1. NbW2MoTe8 (niobium tungsten molybdenum telluride) (space group P3m1), Sc_W center (site 1 of 2), 1 in 6: r2SCAN+rVV10 lattice constant a 3.617 Å, lattice constant c 28.06 Å, mean distance from the doped site to its 6 nearest neighbours 2.851 Å, change in volume per atom 1.550 %
2. Hf2Pt2S3Se5, 2D slab: DFT-HSE06 lattice constant a 7.348 Å, lattice constant b 12.22 Å, height between the outermost atoms 3.186 Å
3. La2SnI2 (space group P-3m1): r2SCAN+D3(BJ) lattice constant a 4.633 Å, lattice constant c 10.90 Å
4. AlB2-type YB2, Ta_Y center, 1 in 8: DFT-r2SCAN lattice constant a 3.267 Å, lattice constant c 3.781 Å, mean distance from the doped site to its 12 nearest neighbours 2.591 Å, change in volume per atom -4.079 %
5. Cu2P (copper phosphide) (space group Fm-3m): DFT-r2SCAN lattice constant a 5.446 Å, density 6.500 g/cm³, mean distance to the nearest neighbour 2.358 Å, shortest distance between two atoms 2.358 Å [experiment: Cu2P (phase not stated): density 6.4 g/cm³]
6. Fe5Si3 (iron silicide) (space group P63/mcm): DFT-r2SCAN lattice constant a 6.713 Å, lattice constant c 4.661 Å [experiment: a = 6.73, c = 4.7 Å (D8_8)]
7. Ti2CrTa3C6 (space group C2/m): DFT-PBEsol lattice constant a 15.86 Å, lattice constant b 3.093 Å, lattice constant c 5.284 Å
8. CsAu2P (cesium gold phosphide) (space group Cmcm): DFT-HSE06 lattice constant a 4.584 Å, lattice constant b 14.79 Å, lattice constant c 7.648 Å, density 7.146 g/cm³, mean distance to the nearest neighbour 2.700 Å, shortest distance between two atoms 2.357 Å
9. Cd2HgTe3 (space group P-4m2): DFT-r2SCAN lattice constant a 4.645 Å, lattice constant c 19.65 Å
10. AgAlSTe (space group I212121), Se_Te center, 1 in 8: DFT-r2SCAN lattice constant a 5.873 Å, lattice constant b 6.241 Å, lattice constant c 11.00 Å, mean distance from the doped site to its 4 nearest neighbours 2.545 Å, change in volume per atom -1.533 %
11. Hf2Mo3Si (hafnium molybdenum silicide) (space group P63/mmc): DFT-r2SCAN lattice constant a 5.260 Å, lattice constant c 8.596 Å
12. CuH6N2Br (space group C2/c), Te_Br center, 25% Te: r2SCAN+D3(BJ) lattice constant a 6.269 Å, lattice constant b 13.10 Å, lattice constant c 5.971 Å, mean distance from the doped site to its 6 nearest neighbours 2.671 Å, change in volume per atom -0.281 %
13. Sr2TiAlO6 (space group Fm-3m), Y substituting for Sr, 1 in 8: DFT-r2SCAN lattice constant a 7.677 Å, mean distance from the doped site to its 12 nearest neighbours 2.646 Å, change in volume per atom -1.000 %
14. V3Mo3Si2 (vanadium molybdenum silicide) (space group R32): DFT-r2SCAN lattice constant a 6.753 Å, lattice constant c 8.272 Å, density 7.577 g/cm³, mean distance to the nearest neighbour 2.449 Å, mean distance from V to its 14 nearest neighbours 2.772 Å
15. Sn5Ge3Si4 (space group Pm), P_Sn center (site 5 of 5), 1 in 10: DFT-r2SCAN lattice constant a 7.325 Å, lattice constant b 4.169 Å, lattice constant c 10.18 Å, mean distance from the doped site to its 4 nearest neighbours 2.524 Å, change in volume per atom -2.151 %
16. Pt-Pd-Ag compound PtPd2Ag6 (space group C2/m), Au_Ag center (next to 8 Ag, 1 Pd and 3 Pt), 4.17% Au: DFT-r2SCAN lattice constant a 8.966 Å, lattice constant b 4.063 Å, lattice constant c 8.534 Å, mean distance from the doped site to its 12 nearest neighbours 2.862 Å, change in volume per atom 0.075 %
17. W2TiVO8 (tungsten titanium vanadium oxide) (space group Imm2): DFT-r2SCAN lattice constant a 6.717 Å, lattice constant b 6.732 Å, lattice constant c 5.647 Å
18. TlInBr3 (thallium indium bromide) (space group R3), Al_Tl center (site 1 of 2), 1 in 6: DFT-HSE06 lattice constant a 7.972 Å, lattice constant c 20.60 Å, mean distance from the doped site to its 6 nearest neighbours 3.246 Å, change in volume per atom -0.618 %
19. D03 Fe3Ga, Ru_Fe center (next to 8 Fe), 1 in 24: DFT-PBEsol lattice constant a 5.688 Å, mean distance from the doped site to its 8 nearest neighbours 2.501 Å, change in volume per atom 1.113 %
20. Co-Cu-Al compound Co2Cu2Al (space group I4/mmm): DFT-PBEsol lattice constant a 2.802 Å, lattice constant c 14.20 Å, density 8.102 g/cm³, mean distance to the nearest neighbour 2.429 Å, shortest distance between two atoms 2.429 Å
21. CdSn2I6 (space group C2/m): HSE06+D3 lattice constant a 16.37 Å, lattice constant b 4.430 Å, lattice constant c 10.52 Å, density 4.995 g/cm³, mean distance to the nearest neighbour 3.076 Å, β of the conventional cell 104.6 °
22. Mg-Sc-Zn compound MgSc2Zn (space group P4mm): DFT-r2SCAN lattice constant a 3.160 Å, lattice constant c 8.442 Å
23. FeSb4 (iron antimonide) (space group C2221): DFT-r2SCAN lattice constant a 6.026 Å, lattice constant b 12.19 Å, lattice constant c 6.575 Å
24. CrB-type ZrSi, Pb_Si center, 1 in 12: DFT-r2SCAN lattice constant a 3.805 Å, lattice constant b 10.05 Å, lattice constant c 3.803 Å, mean distance from the doped site to its 9 nearest neighbours 2.861 Å, change in volume per atom 3.201 %
25. Ti5Se4 (space group I4/m), S substituting for Se, 1 in 12: DFT-r2SCAN lattice constant a 9.658 Å, lattice constant c 3.485 Å, mean distance from the doped site to its 6 nearest neighbours 2.510 Å, change in volume per atom -0.784 %
26. thortveitite (Sc2Si2O7) (space group C2/m), Ta_Sc center, 1 in 6: DFT-r2SCAN lattice constant a 6.535 Å, lattice constant b 8.560 Å, lattice constant c 4.662 Å, mean distance from the doped site to its 6 nearest neighbours 2.145 Å, change in volume per atom 0.587 %
27. ZnC4H4O4 (space group C2): DFT-HSE06 lattice constant a 7.603 Å, lattice constant b 6.267 Å, lattice constant c 6.429 Å
28. 6R-TaSe2, Sn_Se center (site 4 of 4), 25% Sn: r2SCAN+rVV10 lattice constant a 3.388 Å, lattice constant c 38.34 Å, mean distance from the doped site to its 3 nearest neighbours 2.913 Å, change in volume per atom -3.852 %
29. Mg-La-Pt compound Mg2LaPt2 (space group I4/mmm), Au_Pt center, 1 in 10: DFT-r2SCAN lattice constant a 4.131 Å, lattice constant c 12.48 Å, mean distance from the doped site to its 5 nearest neighbours 2.745 Å, change in volume per atom 0.782 %
30. D022 NbAl3 (space group I4/mmm), Zr substituting for Al (site 1 of 2), 1 in 27: DFT-r2SCAN lattice constant a 3.873 Å, lattice constant c 8.551 Å, mean distance from the doped site to its 12 nearest neighbours 2.886 Å, change in volume per atom 1.737 %
31. B2 CoGa: DFT-PBEsol lattice constant a 2.840 Å [experiment: a = 2.875 Å (B2)]
32. Ca-Pd-In compound Ca2PdIn (space group P4/mmm): DFT-r2SCAN (remark: doubtful: the k-mesh, or the interpolation on it, may be too coarse) lattice constant a 3.544 Å, lattice constant c 7.909 Å